Calculated properties

## LiScSe$_2$ (space group P-3m1, #164)
DFT (r2SCAN) results
effective mass of electrons: 0.64 m_e

## Ag$_2$MgSiSe$_2$S$_2$ (space group Pc, #7)
DFT (PBEsol) results
bulk modulus B$_0$: 56 GPa

## KMg4Sb3 (space group R-3m)
DFT (PBEsol) results
c$_{13}$: 12.88 GPa
c$_{33}$: 41.97 GPa
c$_{44}$: 17.85 GPa
VRH Poisson's ratio: 0.235
longitudinal sound velocity v$_l$ (polycrystalline): 3.971 km s⁻¹
transverse acoustic velocity v$_T$ in polycrystalline form: 2.336 km s⁻¹

## ordered In$_{0.5}$Ga$_{0.5}$S (space group R3m, #160), -3% equibiaxial strain in (0001), other strain components zero
PBE0 results
calculated smallest valence-to-conduction band gap at the same k-point: 3.244 eV

## Ga$_2$Al$_2$N$_2$PAs (space group Fmm2, #42)
r²SCAN+SOC results
density of states within about 0.4 eV of the Fermi energy: 0.109 states/eV per atom
E$_{mix}$ (ref. Ga$_4$N$_2$PAs and Al$_4$N$_2$PAs, both I-42m): -6.317 meV per atom

## Na2Li2TiO4 (space group C2/m), on the lattice of Na2Li2HfO4
hybrid DFT (HSE06) results
calculated energy band gap: 4.3 eV

## AlGaIn₂P₄ (space group Cm, monoclinic), -3.6% isotropic strain within the (100) plane
DFT-LDA results
ΔE vs. the undeformed cell: 32.50 meV per atom
average in-plane stress (tensile positive): -6.641 GPa

## HfPb$_6$O$_8$ (space group Fm-3m, #225)
hybrid DFT (HSE06) results
lowest zone-center optical phonon frequency (negative if imaginary): -241.3 1/cm

## InGa$_3$N$_3$As (space group P3m1, #156)
MACE-MPA-0 (machine-learned potential) results
remark: doubtful: the cell is unstable against strain in DFT
Hill shear modulus: 19.77 GPa
Young's modulus E in the Hill approximation: 50.82 GPa
c$_{11}$: 162.6 GPa
c$_{12}$: 68.84 GPa
c$_{13}$: 6.17 GPa
c$_{33}$: 24.82 GPa

## Ga$_2$In$_3$B$_2$P$_7$ (space group R3m, #160)
DFT (r2SCAN) results
lowest zone-center optical phonon frequency (negative if imaginary): 39.42 1/cm

## MgB2F8 (space group C2/m)
DD-RSH-CAM results
calculated energy band gap: 16.1 eV

## Cs2AgTlCl5F (space group I4mm)
hybrid DFT (HSE06) results
calculated energy band gap: 1.1 eV

## Pb$_3$SiGe$_4$ (space group Amm2, #38)
DFT (PBEsol) results
remark: without LO-TO splitting
highest optical phonon frequency at Γ: 300 1/cm

## Al$_2$Ni$_3$PdHf$_2$ (space group P-4m2, #115)
DFT (PBEsol) results
lowest zone-center optical phonon frequency (negative if imaginary): 65.31 1/cm

## ordered In$_{0.2}$Al$_{0.8}$P (space group R3m, #160), at p = 4.5 GPa
hybrid DFT (HSE06) results
lowest zone-center optical phonon frequency (negative if imaginary): 52.38 1/cm

## InSnPSe (space group P3m1, #156)
PET-OMAD-S+D3(BJ) (machine-learned potential) results
lowest zone-center optical phonon frequency (negative if imaginary): 44.91 1/cm